Calculated properties

| formula | symmetry | case | method | remark | result |
|---|---|---|---|---|---|
| CuAl2 | I4/mcm | Mo on Cu's site | r2SCAN | not checked against measurements | formation energy relative to the most stable Mo site in the extreme Cu-rich limit, where a native defect has zero formation energy 1.14 eV; formation energy relative to the most stable Mo site in the extreme Al-rich limit, where a native defect has zero formation energy 0.00 eV; E<sub>f</sub> − E<sub>f</sub>,min for Mo sites at mid-range chemical potentials 0.47 eV |
| RuAl | Pm-3m | Mo on Al's site | RPBE | not checked against measurements | formation energy relative to the most stable Mo site in the extreme Ru-rich limit, where a native defect has zero formation energy 0.00 eV; formation energy relative to the most stable Mo site in the extreme Al-rich limit, where a native defect has zero formation energy 0.00 eV; E<sub>f</sub> − E<sub>f</sub>,min for Mo sites at mid-range chemical potentials 0.00 eV |